First-principles data

| Formula | Space group | Case | Theory | Remark | Result |
|---|---|---|---|---|---|
| strontium titanate | P4mm, #99 | Ti(Sr) defect | r²SCAN with HSE06 band edges | further charges may be stable; By its imaginary polar vibration the perfect crystal would distort at 0 K, and these numbers are for the undistorted form | trap depth Ec − Et (2+/+) 0.66 eV |
| Ag2Ti4O9 | C2/m, #12 | Vac(O) defect, site 4i at 0.48 0 0.14 | DD-RSH-CAM | - | trap depth Ec − Et (0/−) 1.20 eV |
| BaAlNbO5 | C2/c, #15 | F(O) defect, site 8f at 0.2 0.43 0.9 | r²SCAN with HSE06 band edges | further charges may be stable | trap depth Ec − Et (+/0) 0.59 eV |
| anatase (titanium dioxide) | - | Mg(i) defect | DD-RSH-CAM | further charges may be stable; this method failed its lab check on such levels | trap depth Ec − Et (2+/+) 0.42 eV |